NF3 adsorbed on bare AlN(10-10), coverage 1.08 per nm², intact
functional: r2SCAN+rVV10
remark: at best metastable, as a reacted form is lower in r2SCAN+rVV10
deformation energy of the surface: 0.02 eV
adsorbate distortion energy: 0.03 eV
interaction term of the adsorption energy, with adsorbate and surface in their deformed geometries: -0.59 eV
E_ads,nl (nonlocal dispersion part of the adsorption energy): -0.19 eV
zero-point vibrational energy difference upon adsorption: 0.04 eV
highest normal-mode wavenumber of the adsorbate in the harmonic approximation: 1072 cm-1

InGaZnO4 in the amorphous phase, O atom (neighbours Ga at 1.83 Å (which has 4 O), In at 2.12 Å (5 O), In at 2.15 Å (5 O); 4.0 Å from the defect) at an O vacancy holding one H (charge +1; as H on metal; the missing O was bonded to 3 In; nearest metals In at 2.0 Å, In at 2.1 Å, In at 2.3 Å, Zn at 3.1 Å and In at 3.1 Å)
functional: HSE06 on r2SCAN geometries
remark: such values missed their lab check; a learned potential made the glass
nuclear quadrupole coupling constant C_Q of ¹⁷O: 5.37 MHz
η (EFG): 0.59

decomposition of adsorbed Cu(acac)2 to adsorbed Cu(CH3C(O)CHC(CH2)O)(acac) and adsorbed atomic hydrogen on Cu(111), acac: acetylacetonate
functional: RPBE//rev-vdW-DF2
remark: the reactant is unbound in this method, so this means little
reaction barrier measured from the adsorbed reactant: 1.53 eV

amorphous Si44N62H26 (a model of SiN:H at 20 at.% H concentration), reaction Si-N + NH3 → Si-NH2 + H-N of one molecule with one Si-N bond, one bond chosen as representative, 1.72 Å long, coordination 4 N at the attacked Si and 3 Si at the leaving N, angles to the bond at that N 123° and 147°
functional: rev-vdW-DF2 on r2SCAN+rVV10 geometries
remark: barely checked against measurements; the glass is a bond-switching model; other bonds change too; probably about 0.2 eV too low, to judge by coupled cluster on molecules; the attacked bond doesn't fully break
ETS (vs. free gas + empty glass): 3.89 eV
E_act with respect to the molecule's most favorable state next to the bond: 3.99 eV

α-Al2O3 (0001) (hydroxylated, bridging OH: 15.3 nm⁻²), C atom (in C6H17HfN2O; bonded to 3 H and C; one of 2 alike) of the adsorbed product of the step O-Hf(NEtMe)3* + H2O → O-Hf(NEtMe)2(OH)* + HNEtMe (earlier: Hf(NEtMe)4 binds at O-H and loses NEtMe as HNEtMe), adsorbed at a surface density of 0.73 × 10¹⁴ per cm²
functional: HSE06 ΔSCF on r2SCAN+rVV10 geometries
remark: not checked against measurements; the product may have lower forms
C 1s binding energy shift relative to C bonded to 3 H and one C in gas-phase Hf(NEtMe)4: -1.35 eV

3L-WSe2 with AbA/CaC/AbA stacking order, planes listed from the bottom, A/B/C for anions, vertical displacement field given as D/ε0, positive values point upward, atomic coordinates frozen
functional: r2SCAN+rVV10
remark: not checked against measurements
out-of-plane electronic polarizability per unit area divided by ε_0 (slope of potential step vs. field): 16.63 Å

bare Ru(0001) substrate, ordered monolayer of the carboxylic acid C11H5F17O2 (R-COOH → RCOO* + ½ H2, R = 1H,1H,2H,2H-perfluorodecyl), grafting density 3.17 molecules/nm², 2 per simulation cell
functional: rev-vdW-DF2
remark: this kind of calculation missed its lab check; such changes were mostly too negative
work function shift ΔΦ on coating: -0.08 eV

an isolated pair of neutral O and F atoms, lowest electronic state found, head-on collision, by centre-of-mass energy
functional: scalar-relativistic PBE0
remark: not checked against measurements; the basis may hold a barely bound electron too tightly
distance of closest approach at 30 eV: 0.763 Å

alpha-quartz silicon(IV) oxide [P3221, trigonal], Ge(Si)–V(O) center, charge +1, spin 1/2, about C1 symmetry, nucleus: Si with 4 O at 1.61 to 1.62 Å, 3.11 Å from the atom with the most spin
functional: HSE06
remark: this charge is never the stable one
local spin population from Voronoi analysis: 0.009 electrons
spin-up minus spin-down s occupation in the atom's PAW sphere: 0.003 electrons
Np↑ − Np↓ in the atom's PAW sphere: 0.005 electrons
atomic d spin population ρd (PAW sphere): 0.002 electrons

ordered Hf0.5Zr0.5O2 [Pc, monoclinic], point defect Ga(Hf), polar orthorhombic phase, Hf and Zr in alternate (001) planes, charge -2, spin 1/2, about C1 symmetry, nucleus: O with 2 Zr at 2.11 to 2.17 Å, 1 Hf at 2.18 Å and 1 Ga at 2.28 Å, 2.28 Å from the atom with the most spin
functional: r2SCAN on HSE06 geometries
remark: this charge is never the stable one; in a test radical the isotropic part was over 25% off the all-electron value
isotropic ¹⁷O HFCC: -81.5 MHz
¹⁷O axial hyperfine parameter b with A∥ = a + 2b: -5.65 MHz

single W atom on freestanding graphene with a four-atom vacancy (one C atom and its three neighbours missing), at the relaxed adatom position
functional: r2SCAN+rVV10
atoms-in-molecules (AIM) charge on W: 1.56 e
local magnetic moment on the W atom from Hirshfeld partitioning: 1.54 μ_B
total magnetization: 1 μ_B
nearest-neighbor W–C distance: 2.06 Å

an As dangling bond (backed by one As, one Ga and one In) near the interface of Al2O3 on As-terminated In0.5Ga0.5As(001), 1.4 Å into the In0.5Ga0.5As from interface 2, the lower As-terminated (001) face of In0.5Ga0.5As against Al2O3, total charge 0, reaction: As• + NH3 → As-NH2 + H
functional: LC-ωPBE
remark: one path at one site in one model; the bonds that change differ from those named; the released atom ends up bonded, not free; the products have a lower arrangement; not checked against measurements
reverse activation energy: 0.53 eV
energy of the final state relative to the initial state: 0.40 eV

amorphous mixed oxide of indium, gallium and zinc in the atomic proportions 5:1:6, O atom (bonded to 1 In and 2 Zn; 3.20 Å from the defect) at an O vacancy holding one H (charge -1; as H on metal; the missing O was bonded to 2 In and 2 Zn; nearest metals Zn at 1.8 Å, In at 2.0 Å, Zn at 2.3 Å, In at 2.7 Å and In at 3.7 Å)
functional: HSE06 on r2SCAN geometries
remark: such values missed their lab check; a learned potential made the glass; it may ionize in a larger cell; metals trap two of the electrons, and in HSE06 such forms are almost never as stable as charge +1
nuclear quadrupole coupling constant C_Q of ¹⁷O: -4.34 MHz

gaseous GeCl2I2, name: dichlorodiiodogermane
functional: ωB97M-V//ωB97X-D3(BJ)
energy of the relaxed cation relative to the cation at the neutral geometry: -0.52 eV
anion energy change on optimisation from the neutral molecule's geometry: -1.07 eV

bare W(110), W(CO)6 adsorbed, 1.13 nm² cell
functional: transition-state theory on rev-vdW-DF2//r2SCAN+rVV10
remark: this method missed its lab check on desorption; the adsorbed molecule has a nearly broken bond
Arrhenius parameter Ea of molecular desorption at 250 °C: 4.82 eV
lg(k_des/s⁻¹), molecular desorption, T = 150 °C: -37.5
lg(k_des/s⁻¹), molecular desorption, T = 250 °C: -26.5
lg(k_des/s⁻¹), molecular desorption, T = 350 °C: -19.1
lg(k_des/s⁻¹), molecular desorption, T = 450 °C: -13.7

amorphous Si36O75H6 cell representing SiO2 with one OH per six silicon atoms, one Ne atom
functional: r2SCAN+rVV10
remark: not checked against measurements; the glass is a bond-switching model
binding energy at the deepest site in the host (free gas as zero, negative if bound, median across 5 cells): -0.16 eV
solution energy E_sol including ZPE at the lowest-energy site (vs. the free gas, negative = bound, median of 5 cells): -0.15 eV

layer of SiF adsorbed on the silicon/titanium-terminated (131) face of TiSi2 in the C54 structure (indexed with a < b < c), surface cell area 1.11 nm²
functional: rev-vdW-DF2
WF at 9.0 per nm²: 6.50 eV
mean Bader partial charge summed over each adsorbate, at 9.0 adsorbates per square nanometer: -0.15 e
WF at 10.9 per nm²: 6.62 eV
mean Bader partial charge summed over each adsorbate, at 10.9 adsorbates per square nanometer: -0.13 e
WF at 12.7 per nm²: 6.58 eV
mean Bader partial charge summed over each adsorbate, at 12.7 adsorbates per square nanometer: -0.11 e

Al2SiO5 glass, reaction Si-O + H2O → Si-OH + H-O of one molecule with one Si-O bond, for one representative 1.61 Å Si–O bond, attacked Si coordinated by 4 O, leaving O by 2 Si, Si–O–Si angle 144°
functional: r2SCAN+rVV10
remark: not checked against measurements; a learned potential made the glass; other bonds change too; the search is unsure in glasses with a metal
pre-reaction complex (PRC) formation energy from the free gas molecule and the empty glass host: -1.44 eV

3L-MoSe2 with AbA/CaC/AbA stacking order, registry given bottom first, anions in caps
functional: HSE06 on r2SCAN+rVV10 geometries
remark: not checked against measurements
electrostatic potential offset of layer 2 relative to layer 1 (averaged over each layer's atoms, layers labelled from the bottom): 52.9 mV
electrostatic potential offset of layer 3 relative to layer 2 (averaged over each layer's atoms, layers labelled from the bottom): -52.9 mV

gaseous InCl2(OPh)⁺, doublet, cation of: dichloro(phenoxo)indium
functional: ωB97X-D3(BJ)
shortest center-to-ligand In-Cl distance: 2.238 Å
longest In(center)–Cl(ligand) distance: 2.252 Å
internuclear separation R(In–O): 2.085 Å
angle subtended at In by two Cl atoms: 141 degrees
minimum bond angle θ(Cl–In–O): 107 degrees
∠(Cl–In–O)_max: 112 degrees

the reaction CH2NH2* → CHNH2* + H* on Co/Si-terminated CoSi2(110)
functional: rev-vdW-DF2
remark: this method missed its lab check
reaction barrier measured from the adsorbed reactant: 1.09 eV

amorphous mixed oxide of indium, gallium and zinc in the atomic proportions 3:2:1, O atom (of a hydroxyl; neighbours Ga at 1.85 Å (which has 4 O), Zn at 2.18 Å (5 O); H at 0.972 Å; 0.97 Å from the defect) at interstitial H (charge +1; as a hydroxyl; nearest metals Ga at 2.4 Å, Zn at 2.5 Å, Ga at 3.1 Å, In at 3.2 Å and Zn at 3.7 Å)
functional: r2SCAN
remark: not checked against measurements; a learned potential made the glass; without the cell's charged background, about 0.2 eV higher per unit of positive charge; with the core hole its sign may differ
initial-state O 1s core-level binding energy shift relative to the O average in the defect-free film: 0.94 eV
O 1s binding energy shift without final-state effects, relative to the same atom in the absence of the defect: 1.34 eV

gaseous GeMe2F2, name: difluorodimethylgermane
functional: B2GP-PLYP-D3(BJ)//ωB97X-D3(BJ)
remark: not checked against measurements; the ion is at best metastable; a dipole-bound anion wouldn't show in this basis
electron affinity (adiabatic): -0.29 eV

the reaction IrF* → Ir* + F* on Ir(111) precovered with 3.9 C per nm², 1.03 nm² cell
functional: harmonic transition-state theory on RPBE//rev-vdW-DF2
remark: the saddle has no imaginary mode on a rigid slab; the layer rearranges into a higher form than its reference, and a lower one may exist; the search may have missed a lower arrangement of the layer
log10 kf(200 °C) in s⁻¹: -7.9
log10 kf(300 °C) in s⁻¹: -4.4
log10 kf(400 °C) in s⁻¹: -2.0
base-10 logarithm of the per-site reverse rate constant in s⁻¹ at 300 °C and unit coverages: 9.2

reaction Ni(CH2CHCH2)Cp(g) + Si2H6(g) → NiSi2(s) + CpH(g) + CH3CHCH2(g) + 2 H2(g)
functional: RPBE//rev-vdW-DF2
remark: this method missed its lab check, putting depositions too far uphill
reaction energy (electronic): -2.17 eV
reaction free energy at 200 °C with each gas at 1 bar: -3.20 eV
reaction free energy at 300 °C with each gas at 1 bar: -3.43 eV
reaction free energy at 400 °C with each gas at 1 bar: -3.65 eV

bixbyite diindium trioxide, Ti(In)–O(i) center, lowest-energy configuration for each charge state
functional: DD-r2SCAN
remark: not checked against measurements
lowest eigenvalue of the elastic dipole tensor in charge state -1, with the Fermi level at the VBM (positive for lattice expansion): -1.9 eV
second-largest principal value of the elastic dipole tensor Pij at q = -1 with the Fermi level at the valence band edge (positive sign for expansion): 4.1 eV
largest principal elastic dipole component, q = -1, Fermi level referenced to and set at the VBM (positive sign for lattice dilation): 8.2 eV

XeF2 adsorbed on fluorinated monoclinic ZrO2(-111), with 18.0 F per nm², coverage 0.75 per nm², intact
functional: rev-vdW-DF2//r2SCAN+rVV10
remark: not checked against measurements; the surface is metastable, as it has a lower form; a bond of the surface opens
adsorption energy, defined as E(adsorbate/surface) − E(surface) − E(free adsorbate): -0.74 eV

amorphous mixed oxide of indium, gallium and zinc in the atomic proportions 4:2:3, O atom (bonded to 2 In and 1 Ga at 1.80 to 2.24 Å), pristine, quenched model 3
functional: LAK on r2SCAN geometries
remark: such values missed their lab check; a learned potential made the glass
nuclear quadrupole coupling constant C_Q of ¹⁷O: 4.51 MHz

antipolar o-HfO2 (100) film (Pbca, freestanding, 6 cation layers thick), reference cell for hkl: 10.0 × 5.2 × 5.0 Å, O → NH substitutions per face: 1 per 26 Å²
functional: LDA on r2SCAN+rVV10 geometries
remark: not checked against measurements
surface energy per unit area (mean of both faces, relative to the crystal and free NH3 and H2O at 0 K): 2.97 J/m²
E − E_ref (ref.: bulk monoclinic P21/c with isolated NH3 and H2O at 0 K): 840.9 meV per cation
bulk energy of the parent phase with respect to monoclinic P21/c bulk: 28.9 meV per cation
substitution energy relative to the clean slab, per O replaced by NH, with NH3 as reactant and H2O as by-product (negative if exothermic): 1.314 eV

4H-carborundum [P63mc, hexagonal], point defect Zn(Si), 4H, Si(h) site, neutral charge state, 2 unpaired electrons, defect concentration 1×10²⁰ cm⁻³, directionally averaged
functional: PBEsol (partly with r2SCAN force constants) + T-matrix and Boltzmann transport
remark: the same calculation in r2SCAN missed its lab check; leaves out scattering by the defect's spin or reorientation; rough, as its electronic state depends on the k-points; sensitive to a small gap between the defect's levels
thermal conductivity (lattice part, 200 K): 275 W/mK
thermal conductivity (lattice part, 400 K): 122 W/mK
thermal conductivity (lattice part, 600 K): 83.9 W/mK

CaPt5 [P6/mmm]
functional: LAK
remark: not checked against measurements
total Fermi surface area, summed over both spins: 25.9 Å⁻²
mean Fermi velocity vF: 6.35 ×10⁵ m/s
N(EF): 0.500 states/(eV atom)

Sc-doped wurtzite GaN with Sc on 33.3% of cation sites, (0001) film, +1% biaxial strain, one Ga32Sc16N48 SQS, lowest-barrier unconstrained switching path found, 48 f.u.
functional: LDA
remark: not checked against measurements
switching barrier Eb: 78.7 meV per formula unit